| Compound | Case | Method | Remark | Result |
|---|---|---|---|---|
| Si(100)-(2×1), with one OH and one H on each dimer, and every OH on the same side of the row | (cyclopentadienyl)tris(dimethylamido)hafnium adsorbed, 1.18 nm² cell | r2SCAN+rVV10 | - | d(N_ads–H_surf), shortest 1.78 Å |
| a-Si3N4 with an areal density of 4.3 per nm² for NH2 and 4.3 per nm² for NH | tetrakis(dimethylamido)hafnium adsorbed on a full inhibitor layer of pinacolborane (bound by HBpin + H* → BC6H12O2* + H2; 1.7 per nm²), less one molecule per cell,, A = 1.16 nm² per cell | r2SCAN+rVV10 | crowded by its periodic images; one patch of a glass that a learned potential made; the slab has a lower form | d(N_ads–H_surf), shortest 1.98 Å; d(Hf_ads–N_surf), shortest 2.51 Å; elevation of the precursor's Hf above the highest non-hydrogen atom of the undisturbed layer -2.2 Å; net molecular charge in the adsorbed state (Bader partitioning) -0.05 e |
| rutile SnO2(110) with 4.7 nm⁻² terminal OH and 4.7 nm⁻² bridging OH | (cyclopentadienyl)tris(dimethylamido)hafnium adsorbed, A = 1.29 nm² per cell | r2SCAN+rVV10 | an electron probably moves on adsorption; sensitive to the slab's thickness | d(N_ads–H_surf), shortest 2.04 Å; net molecular charge in the adsorbed state (Bader partitioning) 0.11 e |